First-principles data

When YRh3P(100) surface (space group I4mm, #107) (7.9 Å thick layer) is calculated with HSE06, the density of states N(E) averaged over approximately EF ± 0.2 eV is 0.340 states/eV per atom.
When a neutral gold-site vacancy (V_{Au}) (2-fold site) in ScAuOSe (space group P21, #4) (cell size N_atoms = 32) is calculated with r2SCAN, the mean outward NN displacement Δr around the defect is 0.012 Å and the displacement d_max of the most displaced host atom is 0.488 Å.
When Sc4Sb3AsO12 (space group R3m) is calculated with PBEsol, the εs is 12.
We ran HSE06 on germanium replacing gallium (Ge_{Ga}) in Ti2Ru3Ga (space group P-3m1, #164) (site fraction 1/6) and found that its substitution energy is -0.5 eV.